Simulation summary

According to MN15, orthorhombic MgSiN2 in Pna21 has a strong-absorption edge at α = 10 × 10⁴ cm⁻¹ of 8.354 eV, a reflectance R at λ = 589 nm of 9.104 %, a refractive index at a wavelength of 589 nm of 1.864, a k (589 nm) of 0.000, a refractive index at a wavelength of 193 nm of 2.104 and a k (193 nm) of 0.000.